optB88-vdW gives a Mo(Nb) center (site 1 of 3) in Nb3V2C2N3 (P3m1, No. 156) (site fraction 1/12) (remark: doubtful: it includes the strain energy of another functional's geometry) a substitution energy of 0.2 eV.
DFT-HSE06 predicts that the (100) surface plane of TbNiSb2 (P4/nmm, No. 129) (thickness t = 8.6 Å) has a calculated Eg of 0.0 eV.
DFT-PBEsol predicts that In substituting for Ga in Mn3GaN (Pm-3m) (1 in 7) has a unit-cell edge length a of 3.737 Å, an average bond length at the dopant site (12 nearest neighbors) of 2.696 Å and a ΔV_atom/V_atom of 1.178 %.
DFT-r2SCAN predicts that a neutral Pd(Fe) center in MnFePd2Ni4 (Pmm2, No. 25) (relative to the pure elements, supercell of 32 atoms) has a defect formation energy of 0.8 eV.
MS-B86bl predicts that Tl substituting for Al in Sc2AlSi2 (P4/mbm) (1 in 6) has an electronic DOS in a window of about ±0.4 eV centered on the Fermi energy of 0.369 states/eV per atom.
DD-r2SCANH predicts that antifluorite sodium selenide has a calculated widest gap in the density of states around EF of 4.033 eV and a calculated occupied-unoccupied gap of 4.033 eV.
DFT-r2SCAN predicts that a neutral V(Ag) center (next to 2 Ag, 3 Hf and 6 Zn) in HfAgZn (P-62m, No. 189) (supercell size: 27 atoms) has a mean outward NN displacement Δr around the defect of -0.178 Å and a maximum host-atom displacement of 0.694 Å.
DFT-PBEsol predicts that the (100) surface plane of U2Ir2Sn (P4/mbm, No. 127) (thickness t = 3.8 Å) has a work function Φ of 3.5 eV.
r2SCAN+SOC predicts that a neutral V(N) center (site 2 of 2) in Zr8In2C3N3 (P-3m1, No. 164) (supercell size: 48 atoms) has an electronic DOS in a window of about ±0.4 eV centered on the Fermi energy of 0.314 states/eV per atom.
HISS gives the (001) surface plane of TiSnS4 (P21/c, No. 14) (thickness t = 6.1 Å) (remark: doubtful: the cells may differ in a second way, such as a distortion that only some of them made, so their differences needn't come from the stated change) a calculated minimum vertical band gap of 2.163 eV.
DFT-PBEsol predicts that Ti4MoWCr6 (I4/mmm, No. 139) has a bulk elastic modulus of 206 GPa.
optB88-vdW gives TaVO5 (Pmc21) a calculated widest gap in the density of states around EF of 1.571 eV and a calculated occupied-unoccupied gap of 1.571 eV.
DFT-HSE06 predicts that the (001) surface plane of Rb2PdN2O4Cl2 (Cmce, No. 64) (thickness t = 11.6 Å) has a valence band maximum below the vacuum level of 7.2 eV.
DFT-HSE06 predicts that MnFe3PtPd (Pmm2, No. 25) has a net magnetization of 2.4 μB/atom.
PBEsol+SOC predicts that a Sn(Te) center in beryllium telluride (BeTe) (F-43m, No. 216) (site fraction 1/27) (remark: doubtful: the moment doesn't fit the electron count, so bands are partly filled on this k-mesh) has a net spin magnetic moment per cell of 1.31 μB, a highest spin magnetic moment among all atomic sites of 0.309 μB and a maximum absolute m_orb over all atomic sites of 0.037 μB.
r2SCAN+D3(BJ) gives a sheet of alpha-zirconium nitride chloride (Pmmn, No. 59) (3 ML) a cleavage energy Ecl of 0.3 J/m2.